Calculated properties

At the DFT-r2SCAN level, an O atom (bonded to 1 Ga and 3 Zn; 3.19 Å from the defect) at an O vacancy holding one H (charge -1; as H on metal; the missing O was bonded to 3 In and 1 Zn; nearest metals Zn at 1.6 Å, In at 1.9 Å, In at 2.4 Å, In at 2.4 Å and Ga at 3.5 Å) in a-InGaZnO4 (remark: such values missed their lab check; a learned potential made the glass; metals trap two of the electrons, and in HSE06 such forms are almost never as stable as charge +1) shows a C_Q (e²qQ/h) of ¹⁷O of -2.82 MHz and an asymmetry parameter of the nuclear quadrupole interaction of 0.86.